{"compound": "TaOsAs", "space_group": "F-43m", "system": "(331) surface", "method": "r2SCAN", "surface energy [J/m²]": 2.23}
{"compound": "Ca2TaWO6", "space_group": "P21/c", "system": "(112) surface", "method": "r2SCAN", "surface energy [J/m²]": 1.38}
{"compound": "Hf4Ir3Cu", "space_group": "Pm", "system": "(012) surface", "method": "r2SCAN", "surface energy [J/m²]": 1.91}
{"compound": "Y4MgIrSi2", "space_group": "I4/mcm", "system": "(321)-oriented surface", "method": "r2SCAN", "surface energy [J/m²]": 1.15}
{"compound": "Cs10CrO5(N3)5F", "space_group": "P1", "system": "(101)-oriented surface, NM calculation", "method": "r2SCAN+rVV10", "remark": "perhaps lowered by a distortion", "surface energy [J/m²]": 0.25}
{"compound": "MnCoAl2", "space_group": "P4/mmm", "system": "(102)-oriented surface", "method": "r2SCAN", "surface energy [J/m²]": 1.94}
{"compound": "Cs6O(NO3)(N3)3", "space_group": "R-3c", "system": "(10-10)-oriented surface", "method": "r2SCAN+rVV10", "remark": "perhaps lowered by a distortion", "surface energy [J/m²]": 0.19}
{"compound": "Hf2V2C3", "space_group": "C2/m", "system": "(001)-oriented surface", "method": "r2SCAN", "surface energy [J/m²]": 2.45}
{"compound": "Gd2CrNiSi4", "space_group": "Pmmn", "system": "(111)-oriented surface", "method": "r2SCAN", "surface energy [J/m²]": 1.54}
{"compound": "YTi4Mn2", "space_group": "I4/mmm", "system": "(001)-oriented surface", "method": "r2SCAN", "surface energy [J/m²]": 1.33}
{"compound": "Fe3Al4Si", "space_group": "C2/c", "system": "(100)-oriented surface", "method": "r2SCAN", "remark": "perhaps lowered by a distortion", "surface energy [J/m²]": 0.89}
{"compound": "Li2Hf2IrPtAlSn", "space_group": "Cc", "system": "(221)-oriented surface", "method": "r2SCAN", "remark": "may be polar", "surface energy [J/m²]": 1.80}
{"compound": "Be9BO9N", "space_group": "Pmm2", "system": "(152)-oriented surface", "method": "r2SCAN", "surface energy [J/m²]": 1.69}
{"compound": "Rb4MnCl6", "space_group": "R-3c", "system": "(01-11)-oriented surface", "method": "r2SCAN+U+rVV10", "surface energy [J/m²]": 0.34}
{"compound": "CsTl3Cd6Te8", "space_group": "P-3m1", "system": "(02-21)-oriented surface", "method": "r2SCAN+rVV10", "surface energy [J/m²]": 0.29}
{"compound": "LiLa4AlTiO10", "space_group": "Cmc2_1", "system": "(010)-oriented surface", "method": "r2SCAN", "surface energy [J/m²]": 0.89}